rev-vdW-DF2 gives bond cleavage in CH3NH2* to yield CH3* and NH2* on the Si-terminated TiSi(210) slab (bulk cell with b < c < a) (remark: not checked against measurements) a reaction energy for separately adsorbed reactants and products of 0.00 eV.
r2SCAN+rVV10 predicts that the etch step *RuO2 + *F → RuO2F(g) (the Ru is an adatom, and takes F from the terrace) on Ru(0001) + 4.0 F nm⁻² (terrace) (surface area of 1.01 nm² per cell) (remark: not checked against measurements) has a reaction energy to the adsorbed product in its lowest form found of -0.29 eV.